We ran r²SCAN+rVV10 on C12H12N2O16Yb2 (P-1) and found that its ΔE_hull is 118 meV atom⁻¹, its atomisation energy per atom is 5.21 eV/atom, its theoretical density is 3.10 g/cm3 and its E_form (SOC) is -1.123 eV/atom. When As1 Bi1 Co1 O5 (P-1, triclinic) is calculated with r²SCAN+U, the net magnetization is 0.00 Bohr magnetons per atom. We ran r²SCAN shifted to the HSE06 gap on KNb3O8 (potassium triniobate) (Cmcm, orthorhombic) and found that its direct absorption onset at α = 1 μm⁻¹ is 4.41 eV, its calculated excess of the optical onset over the energy gap is 0.29 eV, its direct absorption onset at α = 10 μm⁻¹ is 4.78 eV, its linear absorption coefficient (direct transitions, 589 nm) is 0.00 per μm and its ideal solar cell efficiency for a 0.5 μm thick absorber with direct absorption only is 0.0 %. When LaTiF6 (Immm) is calculated with r²SCAN+U, the formation enthalpy is -4.00 eV/atom. When K1 Np1 O6 Ta1 (Imma, orthorhombic) is calculated with HSE06 hybrid DFT, the calculated energy band gap is 3.45 eV. When C17H14ClCuN5O2 (P-1, triclinic) is calculated with r²SCAN+rVV10, the net magnetization is 0.03 Bohr magnetons per atom. We ran r²SCAN+rVV10 on Ac3 Pb1 Te2 (Immm, orthorhombic) and found that its 6s-projected local density of states at the Fermi level per eV per lead atom is 0.002, its 6p-projected local density of states at the Fermi level per eV per lead atom is 0.14, its 6d-projected local density of states at the Fermi level per eV per actinium atom is 0.50, its 5f-projected local density of states at the Fermi level per eV per actinium atom is 0.070, its 5s-projected local density of states at the Fermi level per eV per tellurium atom is 0.003 and its 5p-projected local density of states at the Fermi level per eV per tellurium atom is 0.047. When Zn2P2S6 (zinc hexathiohypodiphosphate) (P-1, triclinic) is calculated with r²SCAN+rVV10, the B/G is 1.78, the longitudinal wave velocity is 3.93 km/s, the transverse wave speed cT is 2.23 km/s, the vm is 2.48 km/s, the Debye temperature (ΘD) is 267 K and the minimum phonon thermal conductivity is 0.61 W/m-K.